First-principles data

## bare Cu(111) versus amorphous Al2O3 with 7.2 OH per nm², initial uptake of trimethylaluminium after the inhibitor acetic acid (100 Pa; a layer with a one-molecule gap in each cell wherever it stays), precursor at 10 Pa
transition-state theory on rev-vdW-DF2//r2SCAN+rVV10 (no better than guessing on published processes) results
remark: this method missed its lab check on sticking probabilities; first steps on ideal surfaces, not a film's selectivity; one patch of a glass that a learned potential made; the slab has a lower form; this approach missed its lab check on selectivity; uptake on Al2O3 is rough; uptake on Cu(111) is rough
log10 of the uptake rate on Cu(111) over that on Al2O3 (150 °C): -0.1
log10 of the uptake rate on Cu(111) over that on Al2O3 (250 °C): 0.3